Within DFT-LDA, Ag2CuSn (P3m1) (remark: doubtful) is found to have a ⟨vF⟩ of 9.274 10⁵ m/s.